Formula	System	Functional	Remark	Shortest O–O bond length [angstrom]	Longest O–O bond [angstrom]	z − z(top heavy atom of the adsorbate-free surface) [angstrom]
α-cristobalite SiO2(101) with 4.9 single silanols per nm²	O atom (in C7H9MgO3; bonded to 2 O) of the adsorbed product of the step O-Mg(EtCp)* + O3 → O-Mg(EtCpO3)* (earlier: Mg(EtCp)2 binds at O-H and loses EtCp as EtCpH), coverage 0.61 per nm²	r2SCAN+rVV10	the product may have lower forms	1.44	1.45	4.0